DFT results

Compound & Symmetry & Method & Magnetic moment [μB per atom] \\
\hline
orthorhombic Ba2Ga6O11 & No. 58 & r2SCAN & 0.00 \\